Crystal; System; Theory; Remark; Binding energy of the solute–V_W pair at neighbouring sites (positive = bound) [eV]; Difference in vacancy-mediated diffusion activation energy from W self-diffusion, taken as barrier difference less vacancy binding energy [eV]
Au on W's site in amorphous Ru46W28N26; mean over sites; r2SCAN meta-GGA; "not checked against measurements; a learned potential made the glass; only 1 site gave a value; sites were chosen for an easy hop of the host's atom"; -0.80; 0.77
Sb_W substitutional defect in amorphous WSi2; averaged over sites; RPBE on r²SCAN geometries; "not checked against measurements; a learned potential made the glass; some hops differ from the host atom's; sites were chosen for an easy hop of the host's atom"; 0.93; -2.12